Calculated properties

| compound | symmetry | case | method | remark | result |
|---|---|---|---|---|---|
| a-InGaZnO (In:Ga:Zn = 3:1:1) | - | In atom (with a share of the trapped electrons; neighbours O at 2.03, 2.10 and 2.21 Å; nearest metal In at 2.71 Å; 3.85 Å from the defect) at interstitial H (charge -1; as a hydroxyl; nearest metals Zn at 2.4 Å, Zn at 2.7 Å, In at 2.7 Å, In at 2.9 Å and In at 2.9 Å) | HSE06 ΔSCF on r2SCAN geometries | not checked against measurements; a learned potential made the glass; metals trap two of the electrons, and in HSE06 such forms are almost never as stable as charge +1; includes a lasting rearrangement of the glass; without the cell's charged background, about 0.2 eV higher per unit of positive charge | In 3d XPS binding energy shift vs. the mean over In atoms in the defect-free film -0.29 eV |
| MgO | - | Hf_Mg, charge +1, 1 unpaired electron, no free-carrier scattering | HSE06 (partly with r2SCAN force constants) + T-matrix and Boltzmann transport | the same calculation in r2SCAN missed its lab check on dopants that give free carriers; the defect's scattering is probably a little low; leaves out scattering by the defect's spin or reorientation | kL (300 K, defect conc. 1e17 cm⁻³) 54.8 W/(m·K); lattice thermal conductivity at 300 K for a defect concentration of 1 × 10¹⁸ cm⁻³ 54.3 W/(m·K); phonon thermal conductivity at 300 K and a defect density of 1 × 10¹⁹ cm⁻³ 50.5 W/(m·K); lattice heat conductivity for 1 × 10²⁰ defects per cubic centimetre at 300 K 34.5 W/(m·K); lattice thermal conductivity (LTC) with 1 × 10^21 defects/cm^3 at T = 300 K 12.5 W/(m·K) |
| cubic BN (F-43m) with Ge on 3.12% of the N sites (2.7×10²¹ cm⁻³) | - | periodic array of neutral dopants, at the undoped r2SCAN lattice, site symmetry 3m, no spin-orbit coupling | HSE06 on r2SCAN geometries | not checked against measurements; another form is close in energy, and other methods may prefer it | total magnetic moment per dopant 1 Bohr magnetons; Ge magnetic moment 0.30 Bohr magnetons; magnetic moment μNN on the neighbors of Ge 0.28 Bohr magnetons |
| ZrO2:Y,Cl (P21/c monoclinic) with 6.25% cation-site Y and 3.12% anion-site Cl | - | stress-free, one quasi-random Zr30Y2O62Cl2 cell | GGA-PBEsol | not checked against measurements | shortest pseudocubic lattice parameter 5.153 Å; median of the three pseudocubic lattice parameters 5.275 Å; longest pseudocubic lattice parameter 5.282 Å |
| reaction Rh(Cp)* → Rh(cyclo[CCHCHCHCH])* + H* on Rh(111) | - | - | harmonic transition-state theory on rev-vdW-DF2 | this method missed its lab check on barriers; an adsorbate's ring lies on the surface, and has nearly left its metal | log10 of the reverse rate constant in s⁻¹ at 300 °C, per site at unit coverages 3.4 |
| amorphous ternary oxide containing indium and zinc in a mole ratio of 1 to 3 | - | Zn atom (bonded to 4 O; 3.94 Å from the defect) at two interstitial H from a split H2 (charge 0; as one H on metal and a hydroxyl; the metals nearest to either H are Zn at 1.6 Å, Zn at 1.7 Å, Zn at 2.5 Å, Zn at 2.5 Å and In at 2.7 Å) | r²SCAN | not checked against measurements; a learned potential made the glass; includes a lasting rearrangement of the glass; with the core hole its sign may differ | initial-state Zn 1s core-level shift (CLS) from the mean Zn binding energy in the defect-free film -0.20 eV; initial-state Zn 1s core-level shift (CLS) from the same atom's binding energy in the pristine structure 0.12 eV |
| hydroxylated α-cristobalite SiO2(101) with 4.9 single silanols per nm² | - | reaction O-AlMeCl* + OH → O-AlCl(OH)* + Me (ligand's substitution by a radical; following O-H* + AlMe2Cl → O-AlMeCl* + CH4; the grafted Al is bonded to one O and one OH of the surface), 1.63 nm² cell | RPBE//r2SCAN+rVV10 | not checked against measurements; the surface has already gained unpaired spins | energy of adsorption before reaction, with negative values for bound states -1.50 eV |
| HfZrO4 | Pc | Sc on Hf's site next to Y on Zr's site, polar orthorhombic phase, Hf and Zr in alternate (001) planes, charge -1, spin 1/2, about C1 symmetry, nucleus: O with 1 Sc at 2.12 Å, 1 Hf at 2.17 Å and 1 Y at 2.37 Å, with the most spin | HSE06 | this charge is never the stable one | smallest-magnitude principal value of the ¹⁷O hyperfine tensor 69.8 MHz; ¹⁷O principal hyperfine coupling constant (middle by magnitude) 70.8 MHz; ¹⁷O principal hyperfine coupling constant (largest in magnitude) -280 MHz; core-polarisation term of the isotropic ¹⁷O HFCC 99.8 MHz |
| cubic AlP | F-43m, no. 216 | interstitial Zn at the Al core of the 30° Shockley partial, Burgers vector 1/6⟨112⟩, line along ⟨110⟩, glide plane (111), core structure: glide set, with its core atoms paired along the line, one defect per 15.5 Å of line | r²SCAN | this method missed its lab check in Si | binding energy to the dislocation in charge state 0 (positive = attractive) 1.16 eV |
| an adatom of Al on free-standing monolayer arsenene (buckled honeycomb) | - | - | dielectric-dependent range-separated hybrid r2SCAN | such values missed their lab check | (+1/0) level relative to the valence band maximum 1.53 eV; (+1/0) level's depth below the conduction band minimum 1.56 eV; Fermi-level position of the +1/0 charge-state transition, with the vacuum level as zero -4.77 eV; (0/-1) level relative to the valence band maximum 2.25 eV; (0/-1) level's depth below the conduction band minimum 0.83 eV; Fermi-level position of the 0/-1 charge-state transition, with the vacuum level as zero -4.04 eV |
| a-InGaZnO (In:Ga:Zn = 3:2:1) | - | In atom (bonded to 4 O; 3.88 Å from the defect) at interstitial H (charge -1; as H on metal; nearest metals Ga at 1.5 Å, In at 2.3 Å, Ga at 3.4 Å, Ga at 3.7 Å and Zn at 3.8 Å) | LAK on r2SCAN geometries | such values missed their lab check, which had only other elements; a learned potential made the glass; usually not the lowest form at this charge; includes a lasting rearrangement of the glass | C_Q(¹¹⁵In) -136 MHz |
| sapphire (Al2O3) | - | (La_Al + Cu_i) complex, charge +3, spin 1, about C1 symmetry, nucleus: O with 1 Cu at 1.92 Å and 4 Al at 1.93 to 2.14 Å, 1.92 Å from the atom with the most spin | r2SCAN on HSE06 geometries | - | site spin magnetisation (Voronoi-cell integration) 0.154 electrons |